Calculated properties

According to HSE06 ΔSCF on r2SCAN geometries, a Ga atom (with a share of the trapped electrons; neighbours O at 1.88, 1.88 and 1.90 Å; nearest metal Zn at 2.49 Å; 1.61 Å from the defect) at an O vacancy with one H 3.6 Å away (charge -1; as H on metal; the missing O was bonded to 1 Ga and 3 Zn; the metals nearest to the vacant site are Zn at 1.2 Å, Ga at 1.6 Å, Zn at 2.4 Å, Ga at 3.0 Å and Ga at 3.5 Å) in amorphous InGaZnO_x (In/Ga/Zn molar ratio 1/3/2) (remark: not checked against measurements; a learned potential made the glass; metals trap two of the electrons, and in HSE06 such forms are almost never as stable as charge +1; without the cell's charged background, about 0.2 eV higher per unit of positive charge) has a ΔBE(Ga 2p) relative to the Ga mean in the defect-free film of -0.68 eV.
At the DFT (r2SCAN) level, an O atom (bonded to 2 In and 1 Ga; 3.58 Å from the defect) at an O vacancy (charge +2; the missing O was bonded to 2 In and 1 Ga; nearest metals In at 2.0 Å, Ga at 2.1 Å, Ga at 2.5 Å, In at 2.7 Å and Ga at 3.3 Å) in amorphous InGaZnO4 quenched at 3 K/ps (remark: such values missed their lab check; a learned potential made the glass) shows a ¹⁷O quadrupolar coupling constant C_Q of 5.29 MHz and a quadrupolar asymmetry parameter η_Q of 0.15.
At the r2SCAN+rVV10 level, the etch step (*N)2(*NH)Si(NH2) + HF(g) + H2O(g) → (*N)(*NH)SiF(NH2) + *NH + H2O(g) (HF breaking the Si-N back bond (to *N), with H2O as the proton's relay) on Si3N4 (amorphous, surface NH2: 4.3 nm⁻², surface NH: 4.3 nm⁻²) (Si site, reactant r(Si-N) = 1.71, 1.71, 1.81, 1.85 Å, rupture of the 1.81 Å bond, A_cell = 1.16 nm²) (remark: its edge-sharing tetrahedra may be unusually reactive; one patch of a glass that a learned potential made; one site of one small amorphous model; the surface is metastable, as it has a lower form) shows a bond length d_Si–F in the product for the bond formed in the reaction of 1.69 Å and a bond length d_N–H in the product for the bond formed in the reaction of 1.02 Å.
According to harmonic transition-state theory on rev-vdW-DF2, the NH3* → NH2* + H* step on ruthenium(0001) carrying 1.9 preadsorbed N,N'-dimethylacetamidinate (Me-amd) ligands per nm² (1.59 nm² cell, Me-amd: N,N'-dimethylacetamidinate) (remark: this method missed its lab check on clean surfaces' barriers; any barrier to entering the layer is left out) has a base-10 logarithm of the reaction probability per incident gas molecule at 300 °C, if not blocked by the layer of -5.1.
According to DFT (PBEsol), polar orthorhombic (Pca21) HfO2 with N on 3.12% of the anion sites and compensating vacancies on 1.56% of the O sites ((001) film at -2% biaxial strain, Hf32O61N2 cell) (remark: not checked against measurements) has a lattice parameter a of 5.120 Å, a unit-cell parameter b of 4.919 Å and a unit-cell dimension along the c axis of 5.129 Å.
At the rev-vdW-DF2 level, the surface reaction CCHCHCHCHCC* → CHCHCHC* + CHCC* on θ-phase CuAl2(101) (Al/Cu termination) (remark: not checked against measurements; the surface itself rearranges) shows a reaction energy for separately adsorbed reactants and products of 0.27 eV.
At the DFT (r2SCAN) level, a pair made of a Be dopant on a Ga site and a Fe dopant on a Ga site (Be_Ga–Fe_Ga) in β-Ga2O3 (lowest-energy structure taken separately for each charge) (remark: the supercell may bias an open shell's anisotropy; not checked against measurements) shows a strain derivative of the defect formation energy, dE_f/dε, for biaxial tension in the (001) plane, q = +1, E_F at the VBM of 239 meV/% and a ∂E_form/∂ε for [100] uniaxial loading with free lateral relaxation, tensile strain positive, charge +1, Fermi energy at the VBM of 63 meV/%.
According to LAK on r2SCAN+rVV10 geometries, tellurium-doped 2H-MoSe2 (P63/mmc) at a doping level of 3.2×10²⁰ atoms/cm³ (1% Se-site substitution) (layered bulk, neutral dopants in a periodic supercell, undoped r2SCAN+rVV10 lattice parameters, without SOC) (remark: not checked against measurements) has a number of free carriers each dopant contributes to the host bands of 0.00.
At the r2SCAN+rVV10 level, Ti at the coincidence interface of Cu(111) with two sheets of graphene (one solute atom per 0.66 nm², matched at 12:13 surface cells, rotated by 16.1°, graphene strained by -1.5% and -1.5%) (remark: the same calculation in r2SCAN missed its lab check; an idealized interface, with no sites tried inside the graphene) shows a Rice–Wang ΔW_sep per solute atom (solute on the graphene fracture surface, < 0 if embrittling) of 3.53 eV and a change in the work of separation per unit area with the solute on the graphene fracture surface of 0.86 J/m².
At the hybrid DFT (HSE06) level, Al on Si's site next to Hf on Si's site in alpha-quartz SiO2 (P3221) (charge 0, spin 1/2, about C1 symmetry, nucleus: Si with 4 O at 1.60 to 1.62 Å, 3.48 Å from the atom with the most spin) (remark: HSE06, which gave the structure, may spread the hole too far) shows a Voronoi spin population of the atom of -0.001 electrons, a local s-channel spin population (PAW-sphere projection) of -0.002 electrons, a PAW-sphere p spin population of the atom of -0.002 electrons and a N_d↑ − N_d↓ in the atom's PAW sphere of 0.002 electrons.
According to LC-ωPBE-D3(BJ)/SMD//B3LYP-D4, the aqueous cleavage of the Ge-Ge bond of Ge(GeH3)(OH)2-GeH3 (a cluster model of germanium) by OH⁻ (1 further explicit water, etchant at 1 mol/L, associative path) (remark: this method missed its lab check; with so few waters the barrier may be far off; ωB97M-V's barriers for Ge and SiGe are far above those from measured etch rates) has a Gibbs free energy barrier at 25 °C (largest rise from the reactants or any preceding minimum) of 64.9 kJ mol⁻¹ and a log₁₀(k_TST/s⁻¹) per bond (25 °C, [etchant] = 1 M) of 1.4.
At the PBEsol ΔSCF on r2SCAN+rVV10 geometries level, a Cl atom (bonded to Hf) of intact adsorbed HfCl4 on pristine hexagonal La2O3(0001) (adsorbed at an areal density of 0.83/nm²) (remark: not checked against measurements; a little less sure, as it converged slowly) shows a Cl 2p3/2 core-level shift (CLS) from the line of Cl bound to Hf in gas-phase HfCl4 of -2.86 eV.
According to DFT (r2SCAN), cleavage through a sheet of Cl on N sites in the (10-10) plane of TaN (P-6m2) (WC-type structure, 2.95 Cl per nm² or 1 per 4 primitive cells of the plane, neutral cell, cut between atomic planes 1.70 Å apart, with N outermost on one side and Ta on the other, with Cl in the crystal before cleaving) (remark: r2SCAN probably overstates the clean faces' magnetism) has a net Bader charge of chlorine of -1.05 e, a minimum Cl-Ta distance of 2.337 Å and an expansion perpendicular to the sheet of 0.14 Å.
According to DD-RSH-CAM, a Rh dopant on an Al site (Rh_Al) in AlSb has an emission FWHM at 300 K for hole capture in charge state -2 of 0.29 eV.
According to rev-vdW-DF2//r2SCAN+rVV10, the reaction O-H* + AlCl3 → O-AlCl2* + HCl (first ligand exchange) on hydroxylated m-ZrO2(-111) slab carrying 2.3 terminal OH, 2.3 bridging OH and 2.3 H2O per square nanometre (lateral cell size 1.33 nm²) (remark: not checked against measurements; includes a rearrangement of the surface) has a reactant adsorption energy (negative if bound) of -3.04 eV.
According to optB88-vdW//rev-vdW-DF2, SiH4(ads) → SiH3(ads) + H(ads) on NbSi2(10-12) (Si termination, Si precoverage 13.7 nm⁻²) (lateral cell area: 1.53 nm²) (remark: the same calculation in rev-vdW-DF2 missed its lab check on clean surfaces' barriers; the layer has a lower arrangement that the search missed) has a forward barrier E_a,fwd, referenced to the adsorbed reactant of 0.76 eV, a reverse barrier height, E_b,rev, from products at infinite separation on the surface of 1.64 eV and a TS energy vs. gas-phase reactant of 0.41 eV.
At the r2SCAN on r2SCAN+rVV10 geometries level, a C atom (bonded to 2 H, C and Zn) of intact adsorbed ZnEt2 on clean NiSi(010) surface (indexed in Pnma with b as the shortest axis) (adsorbed at an areal density of 0.44/nm²) (remark: the thin slab distorts; the surface is metastable, as it has a lower form; at best metastable, as a reacted form is lower) shows a ground-state q_Bader(C) of -0.32 e, a QTAIM charge of C in the presence of the core hole, including the hole's charge of -1.15 e and an adsorbate's uptake of Bader electrons in response to core ionisation (overstates the charge transfer) of 0.51.
According to DFT (PBEsol), layered hexagonal (held flat) GaN with P on 2.08% of the anion sites (stress-free, Ga48PN47 cell) (remark: not checked against measurements) has an E − E_wz of 469.9 meV per formula unit.
At the LAK on r2SCAN geometries level, an O atom (bonded to 2 In and 2 Ga at 1.84 to 2.53 Å) in amorphous In-Ga oxide (In:Ga = 1:1) (defect-free, quenched sample 7) (remark: such values missed their lab check; a learned potential made the glass) shows a ¹⁷O quadrupolar coupling constant C_Q of -3.51 MHz.
At the r2SCAN+rVV10 level, a Mo atom (bonded to 2 O and 2 Cl, and to Cu of the surface) of intact adsorbed MoO2Cl2 on bare Cu(100) (coverage 0.99 per nm²) (remark: at best metastable, as a reacted form is lower) shows a minimum bond distance r_min(Mo–O) of 1.73 Å, a longest Mo-O bond distance of 1.78 Å, a minimum bond distance r_min(Mo–Cl) of 2.27 Å, a longest Mo-Cl bond distance of 2.64 Å, a length of the Mo-Cu bond to the substrate of 2.55 Å and a vertical position with respect to the top non-H surface atom prior to adsorption of 2.2 Å.
According to r2SCAN with semicore states, a Ga atom (bonded to 5 O at 1.85 to 2.23 Å) in a-In-Ga-O (cation ratio In:Ga = 1:5) (quenched, defect-free, sample ID 5) (remark: such values missed their lab check; a learned potential made the glass) has a C_Q (e²qQ/h) of ⁷¹Ga of 10.2 MHz.
According to HSE06 on r2SCAN geometries, a Ga atom (neighbours O at 1.82, 1.86 and 1.91 Å; H at 1.61 Å; nearest metal Ga at 3.06 Å; 1.61 Å from the defect) at an O vacancy with one H 3.6 Å away (charge -1; as H on metal; the missing O was bonded to 2 Ga and 1 Zn; the metals nearest to the vacant site are Ga at 1.5 Å, Ga at 1.6 Å, Zn at 2.1 Å, Ga at 3.2 Å and Ga at 3.2 Å) in a-Ga-Zn-O (cation ratio Ga:Zn = 2:1) (remark: such values missed their lab check; a learned potential made the glass; metals trap two of the electrons; includes a lasting rearrangement of the glass) has a C_Q (e²qQ/h) of ⁷¹Ga of -13.7 MHz and a quadrupolar asymmetry parameter η_Q of 0.51.
According to HISS, an O vacancy near the interface of SiO2 on Si(111) (0.6 Å into the amorphous SiO2 from interface 1, at a site bonded to 2 Si, Fermi level at the VBM of Si, against O2 molecules) (remark: one site in one model; not checked against measurements) has a formation energy of the +2 charge state of 6.20 eV, a formation energy of the +1 charge state of 6.01 eV and a formation energy of the 0 charge state of 5.41 eV.
According to ωB97M-V/C-PCM//B3LYP-D4, Zr–O bond cleavage in Zr(OH)3-OZr(OH)3 (a cluster model of ZrO2) by OH⁻ in aqueous solution (+1 explicit H2O, [etchant] = 1 M, hydrolytic route) (remark: this method missed its lab check; the change with temperature is unreliable; the metal has fewer neighbors than in many solids, so may react far more easily than its film; the metal may hold too few waters; with so few waters the barrier may be far off; ωB97M-V's barriers on metals are below measured ones; forms with a further bridge, which can be much lower, were left out) has a log₁₀(k_TST/s⁻¹) per bond (80 °C, [etchant] = 1 M) of 1.9.
At the DFT (PBEsol) level, polar orthorhombic (Pca21) HfO2 with Gd on 6.25% of the cation sites and compensating vacancies on 1.56% of the O sites (on a (111) polar-phase template at -2% epitaxial strain, in its own energetically favored orientation, one Hf30Gd2O63 quasirandom configuration) (remark: not checked against measurements) shows an energy difference from the polar Pca2_1 film, E − E_film(Pca2_1) of -0.6 meV per formula unit.
At the BEEF-vdW on rev-vdW-DF2 geometries level, an ordered monolayer of the aminosilane C12H29NSi (O-H* + R-SiMe2(NMe2) → O-SiMe2R* + HNMe2, R = octyl) on Si(111), with one OH on each top Si atom (2.23 molecules/nm², 2 per cell) (remark: this kind of calculation missed its lab check; such changes were mostly too negative) shows a ΔΦ (vacuum level shift, no band bending) of -0.11 eV.
According to optB88-vdW//rev-vdW-DF2, NH3(ad) → NH2(ad) + H(ad) on Cp/Mo(321) (Cp precoverage 2.4 × 10¹⁴ cm⁻²) (lateral cell area: 1.67 nm²) (remark: the same calculation in rev-vdW-DF2 missed its lab check on clean surfaces' barriers; the layer rearranges into a lower form than its reference; the layer has a lower arrangement that the search missed) has a reverse barrier height, E_b,rev, from products at infinite separation on the surface of 2.15 eV.
At the LAK on r2SCAN geometries level, an O atom (bonded to 1 In and 2 Ga; 3.43 Å from the defect) at an O vacancy (charge +2; the missing O was bonded to 1 In, 2 Ga and 1 Zn; nearest metals Ga at 1.9 Å, Zn at 2.2 Å, In at 2.3 Å, Ga at 2.4 Å and Ga at 3.5 Å) in amorphous InGaZnO_x (In/Ga/Zn molar ratio 1/4/1) (remark: such values missed their lab check; a learned potential made the glass; includes a lasting rearrangement of the glass) shows a ¹⁷O quadrupolar coupling constant C_Q of 4.92 MHz.
According to transition-state theory on r2SCAN+rVV10, Pt₁ on bare wurtzite ZnO(10-10) (remark: this method missed its lab check on barriers; the adatom is metastable, as it's lower once it enters or rearranges the surface; the program warned about an electronic state) has a per-path rate constant for hopping in the direction with the second-lowest barrier at 25 °C of 7.4e-11 s⁻¹, a per-path rate constant for hopping in the direction with the second-lowest barrier at 100 °C of 2.5e-06 s⁻¹, a per-path rate constant for hopping in the direction with the second-lowest barrier at 250 °C of 0.35 s⁻¹ and a per-path rate constant for hopping in the direction with the second-lowest barrier at 400 °C of 260 s⁻¹.
According to ωB97M-V/SMD//B3LYP-D4, the aqueous cleavage of the Si-N bond of SiF3-N(CH3)2 (a cluster model of SiCN) by F⁻ (3 further explicit waters, etchant at 1 mol/L, associative path) (remark: this method missed its lab check; the change with temperature is unreliable; rough, as its top isn't a saddle; ωB97M-V's Si-N barriers are far below those from measured etch rates) has a Gibbs free energy barrier at 80 °C (largest rise from the reactants or any preceding minimum) of 49.6 kJ mol⁻¹ and a log₁₀(k_TST/s⁻¹) per bond (80 °C, [etchant] = 1 M) of 5.5.
At the optB88-vdW on rev-vdW-DF2 geometries level, an ordered monolayer of the carboxylic acid C13H26O2 (R-COOH → RCOO* + ½ H2, R = dodecyl) on bare (100)-oriented ZrN surface (3.18 molecules/nm², 1 per cell) (remark: this kind of calculation missed its lab check; such changes were mostly too negative; noisy by about 0.05 eV) shows a coating-induced work function change of 0.14 eV.
According to hybrid DFT (HSE06), a pair made of a Mg dopant on a Ti site and a Mg dopant on a Ti site (Mg_Ti–Mg_Ti) in rutile (TiO2) (charge -1, spin 1/2, about C1 symmetry, nucleus: Ti with 6 O at 1.80 to 2.16 Å, 2.16 Å from the atom with the most spin) (remark: this charge is never the stable one) has a ⁴⁷Ti principal hyperfine coupling constant (smallest in magnitude) of 1.20 MHz, a ⁴⁷Ti hyperfine matrix eigenvalue with the second-largest absolute value of 1.30 MHz, a ⁴⁷Ti hyperfine matrix eigenvalue with the largest absolute value of 1.38 MHz and an a_iso^core(⁴⁷Ti) of -0.37 MHz.